Simulation summary

crystal	symmetry	case	functional	remark	result	measured
Sn3C2Ge	I-4m2	-	LDA	-	lattice constant a 3.273 Å; lattice constant c 21.26 Å	-
C	Fd-3m	(110) surface, 5.0 Å film, hydrogen-capped	HSE06@PBE	-	electron affinity 0.93 eV	-
CaBe2As2	P-3m1	(11-20) facet, d_slab = 7.6 Å	HSE06	-	electron affinity 2.49 eV	-
ordered Mg0.25Cd0.75Se0.5Te0.5	P3m1	-	PBE	-	hole mass (harmonic mean over directions) 0.210 m_e; shear modulus (Hill average) 13.67 GPa; Young's modulus (Hill average) 36.73 GPa; elastic constant C11 58.36 GPa; elastic constant C12 31.70 GPa	-
MgSnSSe	R3m	Al_Mg defect, 1/7 substitution	LDA	-	lattice constant a 3.890 Å; lattice constant c 19.69 Å; mean distance from the doped site to its 6 nearest neighbours 2.557 Å; change in volume per atom -0.759 %	-
NiCuAl	I4mm	-	PBEsol	-	lowest optical phonon at the zone centre (negative if imaginary) 205.8 cm⁻¹	-
BaFe2TiO6	R3	Nb_Ti defect, 1/4 substitution	PBE	-	net spin moment of the cell 0.998 μB; largest spin moment on one atom 3.690 μB	-
ordered Mg0.6Zn0.4O	I4/mmm	(1 1 0) facet, d_slab = 6.4 Å	WC	-	electron affinity 2.59 eV	-
HfTi2N3	P-3m1	-	MS2	doubtful: it includes the strain energy of another functional's geometry	formation energy -1.78 eV per atom	-
Li2TiMoO6	R3	Zn substituting for Li (6-fold site), 12.5% Zn	PBE	-	lattice constant a 5.113 Å; lattice constant c 13.78 Å; mean distance from the doped site to its 6 nearest neighbours 2.132 Å; change in volume per atom 0.358 %	-
monoclinic HfO2	-	(0 0 1) facet, d_slab = 5.2 Å	HSE06	-	ionization energy 8.24 eV	-
MgSc7	P-6m2	-	PET-MAD-S 1.6 (machine-learned potential)	-	shear modulus (Hill average) 29.33 GPa; Young's modulus (Hill average) 72.64 GPa; highest zone-centre vibration of the computed cell 237.7 cm⁻¹; energy of mixing from Sc and Mg in the P63/mmc structure 19.46 meV/atom; Poisson's ratio (Hill average) 0.239; longitudinal speed of sound in a polycrystal 5.488 km/s	-
ordered SrZr0.5Ti0.5O3	I4/m	-	PBE	-	lattice constant a 5.688 Å; lattice constant c 8.162 Å; density 5.161 g/cm³; mean distance to the nearest neighbour 2.125 Å; mean distance from Sr to its 12 nearest neighbours 2.866 Å	-
orthorhombic MgGeN2	Pna2_1	(0 1 0) facet, d_slab = 10.0 Å	PBE+D3	-	electron affinity 3.07 eV	-
Sc3Cd	P6_3/mmc	(0001) facet, d_slab = 15.6 Å	WC	-	density of states within about 0.2 eV of the Fermi level 1.701 states/eV per atom	-
Ba2TiSnO6	Fm-3m	-	PBE	-	computed band gap 3.18 eV	-
MgSn2O5	Cmcm	-	PBEsol	-	computed band gap 1.97 eV	-
MAX-phase Mo2GaC	-	B_C defect, with 25% boron and -0.75% equibiaxial strain parallel to (0001) in the ordered crystal's frame	WC	-	density of states within about 0.4 eV of the Fermi level 0.571 states/eV per atom	-
ordered Ge1.5Si1.5N4	Imm2	V_N^0 defect (site 3 of 4), 28-atom supercell	HSE03	doubtful	net spin moment of the cell 0.250 μB; largest spin moment on one atom 0.056 μB	-
AgAl	I4_1/amd	(0 0 1) facet, d_slab = 6.3 Å	WC	-	work function 4.41 eV	-
L10 CoPt	P4/mmm	(1 1 0) facet, d_slab = 7.5 Å	EAM (force field)	-	surface energy 2.55 J/m²	-
wurtzite AlSb	P6_3mc	(11-20) facet, d_slab = 6.5 Å	r2SCAN	-	mean distance to the nearest neighbour 2.653 Å; distance between the film's outermost nuclei 4.820 Å; shortest distance between two atoms 2.631 Å	-
Sn2SSe	Pmn21	(100) surface, 8.2 Å film	r2SCAN	-	ionization energy 5.27 eV	-
BN	Fmm2	O_N defect, 1/12 substitution	r2SCAN	-	computed widest gap near the Fermi level 3.508 eV; computed gap between filled and empty levels 0.000 eV	undoped BN (adamantine): band gap 6.5 eV (300 K)